First-principles data

| Crystal | Symmetry | Case | Functional | Remark | Result |
|---|---|---|---|---|---|
| tetragonal SnZnPb$_2$Te$_4$ | No. 99 | - | HSE | - | density of states within about 0.2 eV of the Fermi level 0.056 states/eV per atom |
| orthorhombic YLaGe$_2$ | No. 38 | - | r²SCAN | - | density of states within about 0.2 eV of the Fermi level 0.623 states/eV per atom; mean Fermi velocity 3.700 10⁵ m/s; Drude plasma energy (mean over directions) 3.222 eV; resistivity times mean free path, ρλ (mean over directions) 20.70 10⁻¹⁶ Ω m² |
| C15 Laves phase BaPd2 | Fd-3m | - | GGA-PBEsol | - | density of states within about 0.2 eV of the Fermi level 0.273 states/eV per atom; Drude plasma energy (mean over directions) 2.006 eV; resistivity times mean free path, ρλ (mean over directions) 53.93 10⁻¹⁶ Ω m² |
| CrB-type YGe | - | under uniaxial strain of -3.6% in the [100] direction | AM05 | - | density of states within about 0.2 eV of the Fermi level 0.558 states/eV per atom; mean Fermi velocity 4.229 10⁵ m/s; uniaxial stress, positive in tension -4.315 GPa |
| tetragonal CuAg$_2$Mg | No. 139 | - | LDA | - | density of states within about 0.2 eV of the Fermi level 0.286 states/eV per atom; mean Fermi velocity 12.11 10⁵ m/s |
| monoclinic SnAg$_5$ | No. 5 | -3% isotropic strain within the (100) plane | GGA-PBEsol | - | density of states within about 0.2 eV of the Fermi level 0.262 states/eV per atom; mean in-plane stress, positive in tension -4.303 GPa |
| orthorhombic SnSc$_3$Te$_2$ | No. 71 | - | rev-vdW-DF2 | - | density of states within about 0.2 eV of the Fermi level 0.442 states/eV per atom |
| Ti2PtLiIn2 | P-6m2 | - | HSE | - | density of states within about 0.2 eV of the Fermi level 0.563 states/eV per atom; shear modulus (Hill average) 37.25 GPa; Young's modulus (Hill average) 101.0 GPa; elastic constant C11 189.2 GPa; elastic constant C12 117.0 GPa; elastic constant C13 60.22 GPa |
| trigonal Cu$_2$LaMgP$_2$ | No. 164 | - | HSE | - | density of states within about 0.2 eV of the Fermi level 0.228 states/eV per atom; shear modulus (Hill average) 38.85 GPa; Young's modulus (Hill average) 101.7 GPa; elastic constant C11 200.4 GPa; elastic constant C12 62.63 GPa; elastic constant C13 55.45 GPa |
| hexagonal HfVS$_4$ | No. 187 | - | HSE06+D3(BJ) | - | density of states within about 0.2 eV of the Fermi level 0.080 states/eV per atom; spin polarisation near the Fermi level 57.06 %; largest spin moment on one atom 1.180 μB |
| rhombohedral nickel carbide | - | +2% axial strain along [11-20] at fixed cross-section | BEEF-vdW | - | density of states within about 0.2 eV of the Fermi level 0.662 states/eV per atom; energy relative to the unstrained cell 3.037 meV/atom; uniaxial stress, positive in tension 4.755 GPa |
| tetragonal CuTiHf | No. 129 | - | vdW-DF2 | - | density of states within about 0.2 eV of the Fermi level 0.712 states/eV per atom |
| hexagonal Ti$_4$N$_2$AsSb | No. 187 | - | r²SCAN | - | density of states within about 0.2 eV of the Fermi level 0.499 states/eV per atom |
| rhombohedral ordered Zr$_{0.5}$Hf$_{0.5}$N | No. 166 | keeping the YHfN$_2$ lattice | WC | - | density of states within about 0.2 eV of the Fermi level 0.348 states/eV per atom; mean Fermi velocity 7.381 10⁵ m/s |
| D022 VNi3 | I4/mmm | - | OFR2 | doubtful: the average over energy may be far from the value at the Fermi level itself, and can even change the other way | density of states within about 0.2 eV of the Fermi level 0.643 states/eV per atom |
| orthorhombic AlCo$_2$Ti$_2$ | No. 71 | - | LDA | - | density of states within about 0.2 eV of the Fermi level 0.732 states/eV per atom |
| tetragonal Ru$_2$LaBaGe$_2$ | No. 99 | - | r2SCAN+SOC | - | density of states within about 0.2 eV of the Fermi level 0.640 states/eV per atom |
| Ti2InAl | I-4m2 | - | GGA-PBEsol | - | density of states within about 0.2 eV of the Fermi level 0.527 states/eV per atom; mean Fermi velocity 2.536 10⁵ m/s; shear modulus (Hill average) 52.36 GPa; Young's modulus (Hill average) 135.9 GPa; elastic constant C11 158.8 GPa; elastic constant C12 137.3 GPa |
| orthorhombic RhHf | No. 63 | - | GGA-PBEsol | - | density of states within about 0.2 eV of the Fermi level 0.579 states/eV per atom; mean Fermi velocity 4.296 10⁵ m/s; Drude plasma energy (mean over directions) 4.302 eV; resistivity times mean free path, ρλ (mean over directions) 13.14 10⁻¹⁶ Ω m² |
| rhombohedral PdInAu$_2$Sb$_2$ | No. 160 | - | rev-vdW-DF2 | - | density of states within about 0.2 eV of the Fermi level 0.491 states/eV per atom |
| monoclinic Mo$_2$TiHfSi$_4$ | No. 6 | - | HISS | - | density of states within about 0.2 eV of the Fermi level 0.179 states/eV per atom |
| monoclinic In$_2$Sn$_2$Te$_5$ | No. 8 | - | OFR2 | - | density of states within about 0.2 eV of the Fermi level 0.328 states/eV per atom |
| orthorhombic Al$_2$Ni$_3$Y | No. 65 | - | GGA-PBEsol | - | density of states within about 0.2 eV of the Fermi level 0.763 states/eV per atom; shear modulus (Hill average) 67.50 GPa; Young's modulus (Hill average) 173.9 GPa; Drude plasma energy (mean over directions) 5.042 eV; resistivity times mean free path, ρλ (mean over directions) 9.116 10⁻¹⁶ Ω m²; Poisson's ratio (Hill average) 0.288 |
| orthorhombic BiAu$_2$In | No. 59 | - | AM05 | - | density of states within about 0.2 eV of the Fermi level 0.391 states/eV per atom |